| crystal | symmetry | system | method | remark | result |
|---|---|---|---|---|---|
| rhombohedral LaAlO3 | R-3c | P on La's site | r2SCAN meta-GGA | - | Bader charge of the P atom in charge state +2 3.85 e; Bader charge of the P atom in charge state 0 2.25 e |
| orthorhombic YF3 | Pnma, no. 62 | P at an interstitial site (P(i)) | r2SCAN meta-GGA | - | Bader charge of the P atom in charge state +5 4.05 e; Bader charge of the P atom in charge state +3 2.35 e; Bader charge of the P atom in charge state +1 0.89 e; Bader charge of the P atom in charge state 0 0.24 e; Bader charge of the P atom in charge state -1 -0.31 e; Bader charge of the P atom in charge state -3 -1.64 e |
| ordered Mg0.75Cd0.25Te | P-43m, no. 215 | P at an interstitial site (P(i)), an ordered alloy | r2SCAN+rVV10 | the guest may have taken a host atom's site | Bader charge of the P atom in charge state +3 0.08 e |
| clean InAs(110) surface | - | reaction P (adatom) + As (top layer) → P (top layer) + As (adatom) (incorporation of an adatom), 1.57 nm² cell | r2SCAN+rVV10 | - | Bader charge of the P adatom -0.46 e; q_Bader(P, top layer) -0.81 e |
| zinc-blende ZnS | - | substitutional P impurity at the Zn site (PZn) | r2SCAN meta-GGA | - | Bader charge of the P atom in charge state +3 1.40 e; Bader charge of the P atom in charge state +1 0.77 e; Bader charge of the P atom in charge state 0 0.50 e; Bader charge of the P atom in charge state -1 0.20 e; Bader charge of the P atom in charge state -2 -0.14 e |